- Cd4RbP2As (P4/mmm, No. 123): r2SCAN+SOC theoretical lowest direct bandgap 0.662 eV
- sodium hafnium oxide Na2Hf2O5 (C2/m, No. 12), +1.5% uniaxial deformation along [100], cell otherwise fixed: DD-PBE0 theoretical lowest direct bandgap 6.655 eV